Computed values

Q: What does PET-OMAD-S (machine-learned potential) give for a neutral Sn antisite on the Cu site (site 3 of 3) in intermetallic NiAu4Cu3Sn4 (space group Pmmm) (24-site supercell, all Δμ = 0 relative to the elemental phases)?
A: The formation energy is 1.1 eV.

Task: estimate the HSE result for a neutral interstitial H atom in magnesium zinc oxide (MgZn6O7) (space group R3m) (supercell of 42 atoms).
Answer: calculated gap between filled and empty levels 0.000 eV